Calculated properties

At the r²SCAN level, the (001) facet of Lu2LaSi6N11 [P4bm] (remark: may be polar) shows a surface energy of 2.11 J/m2. According to r²SCAN+rVV10, the (12-31) facet of Sn2Sb [P-3m1] has a surface energy of 0.60 J/m2.